DFT results

trigonal Ra3P2S8 [P-3m1] was studied in r2SCAN+rVV10, where its mean atomic volume equals 26.7 Å3/atom.

Within DFT (r2SCAN), Sr2Rh3IrSn4 [P-4m2] is found to have a number of 5p electrons per tin atom in filled states of 2.8 and an occupied Sn 5p band center relative to the Fermi level of -3.17 eV.

Within DFT (r2SCAN), Hf4RhAu [P4/mmm] is found to have a ΔHf of -0.55 eV per atom.

Within r2SCAN+U, Mn3Sn3Te2O16 [Cm] is found to have a net spin magnetic moment including spin–orbit interaction of 5.00 μB per formula unit.

tetragonal tin(IV) fluoride (SnF4) [I4/mmm] was studied in r2SCAN+rVV10, where its average net Bader charge per Sn atom equals 2.88 e and its average net Bader charge per F atom equals -0.72 e.

Within r2SCAN+U+rVV10, monoclinic K3TiCl6 [P21/c] is found to have a hole effective mass at 6° from the normal to the ab plane of 14 mₑ and a m*h,b of 30 mₑ.

Within r2SCAN+U shifted to the HSE06 gap, K2VCl4F2 [C2/m] is found to have a n(0) of 1.76, a clamped-ion dielectric permittivity ε(∞) of 3.11, a refractive index n (λ = 589 nm) of 1.82, an optical birefringence (λ → ∞) of 0.100, an optical birefringence at 589 nm of 0.123 and a constringence of 16.

Within r2SCAN+rVV10, triclinic C18H18N4O10S2 [P-1] is found to have a VB1–VB2 splitting of 0.03 eV.

orthorhombic PbPdP2O7 [Pnma] was studied in DFT (r2SCAN), where its mean atomic volume equals 13.6 Å3/atom.

TiGaAl [I41/amd] was studied in DFT (r2SCAN), where its number of 3p electrons per aluminum atom in filled states equals 2.1 and its occupied Al 3p band center relative to the Fermi level equals -4.23 eV.

Within hybrid DFT (HSE06), triclinic C14H14ClNO6 [P-1] is found to have a theoretical band gap of 3.80 eV.

Within DFT (r2SCAN), Hf4Rh7Si6 [Im-3m] is found to have a density of states at the Fermi level with spin-orbit coupling of 0.31 per eV per atom and a spin-orbit-corrected cohesive energy E_coh of 6.27 eV per atom.

Sr2YAlS5 [Cmc21] was studied in DFT (r2SCAN), where its electron band mass equals 0.52 mₑ.

Ba3In4 [Immm] was studied in DFT (r2SCAN), where its net magnetization equals 0.00 μ_B/atom.

monoclinic Hf2ZrTi3N6 [C2/m] was studied in DFT (r2SCAN), where its density of states at the Fermi level equals 0.38 per eV per atom.

BaCo(PO4)2 [C2/m] was studied in r2SCAN+U, where its net magnetization equals 0.00 μ_B/atom.